1. ZrWN2 (P-6m2), neutral W-on-Zr antisite, 32-atom cell: DFT-PBEsol density of states within about 0.4 eV of the Fermi level 0.402 states/eV per atom
2. SrLaTi2O6 (P4/mmm, #123): MS1 density of states within about 0.4 eV of the Fermi level 0.271 states/eV per atom
3. Y2ZnAl (Amm2, #38): DFT-PBEsol density of states within about 0.4 eV of the Fermi level 1.013 states/eV per atom
4. ScNi4Au (F-43m), neutral Sc vacancy, 24-atom cell: DFT-PBEsol density of states within about 0.4 eV of the Fermi level 1.268 states/eV per atom
5. Sr4Nb3O10 (I4/mmm, #139), Ba at the Sr position (Ba_{Sr}) (9-fold site), 1-in-8 replacement: DFT-PBEsol density of states within about 0.4 eV of the Fermi level 0.254 states/eV per atom
6. Ba6PdAu2Ag (R3): HISS density of states within about 0.4 eV of the Fermi level 0.573 states/eV per atom
7. rock-salt ZrC (Fm-3m), Ir substituting for Zr, 1 in 16: DFT-PBEsol density of states within about 0.4 eV of the Fermi level 0.283 states/eV per atom
8. Ti7RhAl4C4 (Aem2, #39), far configuration: MS-PBEl density of states within about 0.4 eV of the Fermi level 0.541 states/eV per atom